Calculated properties

Q: What does rev-vdW-DF2 give for solid C3H9B (SMILES CB(C)C) (molecular solid, space group: C2/c, formula units per primitive cell: 4) (remark: the volume may be wrong, to judge by measurements)?
A: The mean B-C bond length is 1.573 Å, the shortest intermolecular B-B contact is 3.65 Å, the shortest intermolecular H-H contact is 2.29 Å and the shortest intermolecular C-H contact is 2.91 Å.